With CCSD(T)//ωB97X-D3(BJ), we obtain for the gas-phase protolysis TiCl3F + HCl → TiCl4 + HF (remark: the same calculation in ωB97M-V missed its lab check on transition metals' reaction enthalpies) a reaction enthalpy at 298 K of 15.7 kJ/mol.
With PW6B95-D3(BJ)//ωB97X-D3(BJ), we obtain for the gas-phase ligand exchange ZrCl4 + Ga(CH3)3 → Zr(CH3)Cl3 + Ga(CH3)2Cl (remark: not checked against measurements) a reaction enthalpy at 298 K of 34.7 kJ/mol.
Calculations on the reaction of Sn(CH3O)2Cl2 with CH3OH to form Sn(CH3O)3Cl and HCl in the gas phase with ωB97M-V//ωB97X-D3(BJ) yield a reaction enthalpy at 298 K of 57.8 kJ/mol, a Gibbs energy of reaction at 100 °C and 1 bar of 64.1 kJ/mol, a Gibbs energy of reaction at 200 °C and 1 bar of 66.1 kJ/mol, a Gibbs energy of reaction at 300 °C and 1 bar of 68.0 kJ/mol and a Gibbs energy of reaction at 400 °C and 1 bar of 69.9 kJ/mol.
With ωB97M-V//ωB97X-D3(BJ), we obtain for the gas-phase protolysis SiH2I2 + HN(CH3)2 → SiH2IN(CH3)2 + HI a reaction enthalpy at 298 K of 1.8 kJ/mol, a Gibbs energy of reaction at 100 °C and 1 bar of 9.3 kJ/mol, a Gibbs energy of reaction at 200 °C and 1 bar of 11.4 kJ/mol, a Gibbs energy of reaction at 300 °C and 1 bar of 13.5 kJ/mol and a Gibbs energy of reaction at 400 °C and 1 bar of 15.5 kJ/mol.
Calculations on the reaction of SiF4 with H2O2 to form SiF3OOH and HF in the gas phase with ωB97M-V//ωB97X-D3(BJ) yield a reaction enthalpy at 298 K of 50.9 kJ/mol, a Gibbs energy of reaction at 100 °C and 1 bar of 49.5 kJ/mol, a Gibbs energy of reaction at 200 °C and 1 bar of 49.0 kJ/mol, a Gibbs energy of reaction at 300 °C and 1 bar of 48.3 kJ/mol and a Gibbs energy of reaction at 400 °C and 1 bar of 47.4 kJ/mol.
Calculations on the gas-phase oxidative addition Pt(CH3)2 + GeH4 → PtH(GeH3)(CH3)2 with ωB97M-V//ωB97X-D3(BJ) (remark: this method missed its lab check on transition metals' reaction enthalpies; a species has a lower, rearranged form; the bond is only partly broken in the product) yield a reaction enthalpy at 298 K of -76.3 kJ/mol, a Gibbs energy of reaction at 100 °C and 1 bar of -27.7 kJ/mol, a Gibbs energy of reaction at 200 °C and 1 bar of -14.2 kJ/mol, a Gibbs energy of reaction at 300 °C and 1 bar of -0.7 kJ/mol and a Gibbs energy of reaction at 400 °C and 1 bar of 12.6 kJ/mol.
With CCSD(T)//ωB97X-D3(BJ), we obtain for the reaction of MoOCl4 with CH3SH to form MoO(CH3S)Cl3 and HCl in the gas phase (remark: the same calculation in ωB97M-V missed its lab check on transition metals' reaction enthalpies) a reaction enthalpy at 298 K of -21.3 kJ/mol.
With ωB97M-V//ωB97X-D3(BJ), we obtain for the gas-phase reaction MoOCl4 + SiH3OSiOSiH3 → MoO(SiCl(OSiH3)2)Cl3 (second reactant: a molecular model of a twofold Si, which is a silylene; surface modeled: silica) (remark: not checked against measurements) a reaction enthalpy at 298 K of -225.4 kJ/mol, a Gibbs energy of reaction at 100 °C and 1 bar of -157.0 kJ/mol, a Gibbs energy of reaction at 200 °C and 1 bar of -137.9 kJ/mol, a Gibbs energy of reaction at 300 °C and 1 bar of -118.9 kJ/mol and a Gibbs energy of reaction at 400 °C and 1 bar of -100.0 kJ/mol.